Computed values

Calculations on a V$_{\mathrm{Ag}}^{0}$ center in Ag$_2$SrTe$_2$ (I4/mmm, No. 139) (25 atoms per supercell) with r²SCAN yield a mean outward relaxation of the nearest neighbours around the defect of -0.039 Å and a maximum host-atom displacement of 0.068 Å. With r²SCAN, we obtain for a V$_{\mathrm{Sb}}^{0}$ center (next to 5 La and 1 Y) in YLa$_3$Sb$_4$ (Cmmm, No. 65) (32 atoms per supercell) a mean outward relaxation of the nearest neighbours around the defect of 0.051 Å and a maximum host-atom displacement of 0.146 Å. Calculations on a V$_{\mathrm{Ag}}^{0}$ center in AgLaMgSi$_2$ (I$\bar{4}$m2, No. 119) (25 atoms per supercell) with r²SCAN yield a mean outward relaxation of the nearest neighbours around the defect of -0.011 Å and a maximum host-atom displacement of 0.077 Å. With r²SCAN, we obtain for a V$_{\mathrm{Mo}}^{0}$ center (site 2 of 4) in AgMo$_7$ (C2/m, No. 12) (32 atoms per supercell) a mean outward relaxation of the nearest neighbours around the defect of -0.090 Å and a maximum host-atom displacement of 0.252 Å. With r²SCAN, we obtain for a Mn$_{\mathrm{Ag}}^{0}$ center in Al$_2$AgMn (P4/mmm, No. 123) (32 atoms per supercell) a mean outward relaxation of the nearest neighbours around the defect of -0.024 Å and a maximum host-atom displacement of 0.050 Å. Calculations on a neutral Al-on-Ge antisite in Sr2Au4Al3Ge (P-4m2) (40-atom cell) with r²SCAN yield a mean outward relaxation of the nearest neighbours around the defect of -0.042 Å and a maximum host-atom displacement of 0.062 Å. Calculations on a V$_{\mathrm{Co}}^{0}$ center (10-fold site) in Co$_9$ThSi$_2$ (I4$_1$/amd, No. 141) (24 atoms per supercell) with r²SCAN yield a mean outward relaxation of the nearest neighbours around the defect of -0.020 Å and a maximum host-atom displacement of 0.106 Å. With r²SCAN, we obtain for a V$_{\mathrm{Ag}}^{0}$ center (site 2 of 3) in Ga$_4$Zn$_2$Ag$_5$ (P$\bar{1}$, No. 2) (33 atoms per supercell) a mean outward relaxation of the nearest neighbours around the defect of -0.062 Å and a maximum host-atom displacement of 0.189 Å. With r2SCAN+D3(BJ), we obtain for a neutral S vacancy (next to 2 Hf and 1 Pt) in HfPt4S4Se6 (C2/m) (30-atom cell) a mean outward relaxation of the nearest neighbours around the defect of -0.023 Å and a maximum host-atom displacement of 0.319 Å. Calculations on a Vac$_{\mathrm{V}}^{0}$ center in NiPd$_2$VGe$_2$ (P$\bar{4}$m2, No. 115) (24 atoms per supercell) with r²SCAN yield a mean outward relaxation of the nearest neighbours around the defect of -0.113 Å and a maximum host-atom displacement of 0.154 Å. Calculations on a V$_{\mathrm{Zn}}^{0}$ center (site 1 of 2) in Zn$_2$CdO$_3$ (P2$_1$, No. 4) (24 atoms per supercell) with r²SCAN yield a mean outward relaxation of the nearest neighbours around the defect of 0.178 Å and a maximum host-atom displacement of 0.208 Å. Calculations on a V$_{\mathrm{S}}^{0}$ center (site 3 of 4) in In$_5$CsS$_8$ (C2/m, No. 12) (42 atoms per supercell) with r²SCAN yield a mean outward relaxation of the nearest neighbours around the defect of -0.060 Å and a maximum host-atom displacement of 0.917 Å. With r²SCAN, we obtain for a neutral Pt vacancy (site 4 of 5) in WPt14Pd (P4/mmm) (32-atom cell) a mean outward relaxation of the nearest neighbours around the defect of -0.070 Å and a maximum host-atom displacement of 0.097 Å. With HSE06, we obtain for a V$_{\mathrm{Te}}^{0}$ center (next to 3 Cd and 1 Hg) in Hg$_2$Cd$_3$Te$_5$ (Cm, No. 8) (30 atoms per supercell) a mean outward relaxation of the nearest neighbours around the defect of -0.166 Å and a maximum host-atom displacement of 2.274 Å. Calculations on an In$_{\mathrm{Ga}}^{0}$ center (site 2 of 2) in Al$_2$Ga$_2$In$_3$P$_7$ (R3m, No. 160) (42 atoms per supercell) with r²SCAN yield a mean outward relaxation of the nearest neighbours around the defect of 0.141 Å and a maximum host-atom displacement of 0.154 Å. With r²SCAN, we obtain for a Sn$_{\mathrm{Se}}^{0}$ center (next to 2 Mn, 1 Sn and 1 Zn) in SnZnMnSe$_4$ (Imma, No. 74) (28 atoms per supercell) a mean outward relaxation of the nearest neighbours around the defect of 0.136 Å and a maximum host-atom displacement of 0.257 Å.